First-principles data

[r2SCAN meta-GGA] Ti5Y in P-62m: best other order less best altermagnet = 13 meV per magnetic atom
[r2SCAN meta-GGA] AlCo2Nb2 in P4/mbm: best other order less best altermagnet = 5.4 meV per magnetic atom
[r2SCAN meta-GGA] Co5Y3B2 in P4/mbm: best other order less best altermagnet = 0.5 meV per magnetic atom
[r2SCAN meta-GGA] IrCr4Mo in F-43m: best other order less best altermagnet = 1.1 meV per magnetic atom
[r2SCAN meta-GGA] Cr5MoSi2 in P-4m2: best other order less best altermagnet = 3.8 meV per magnetic atom
[r2SCAN meta-GGA] NiFeSi in Pnma: best other order less best altermagnet = -2.6 meV per magnetic atom
[r2SCAN meta-GGA] RhRuCr4 in F-43m: best other order less best altermagnet = 0.2 meV per magnetic atom
[r2SCAN meta-GGA] VTiSb in I4/mmm: best other order less best altermagnet = 6.1 meV per magnetic atom
[r2SCAN meta-GGA] ZrFe4B4 in P42/nmc: best other order less best altermagnet = 0.3 meV per magnetic atom
[r2SCAN meta-GGA] Cu3PdTi2 in C2/c: best other order less best altermagnet = 0.2 meV per magnetic atom
[r2SCAN meta-GGA] Co5Mg2GeB2 in P4/mbm: best other order less best altermagnet = 0.2 meV per magnetic atom
[r2SCAN meta-GGA] Sn3Sc10As3 in P-62m: best other order less best altermagnet = 1.5 meV per magnetic atom
[r2SCAN meta-GGA] CaYCo4Ge4 in P4/mmm: best other order less best altermagnet = 1.9 meV per magnetic atom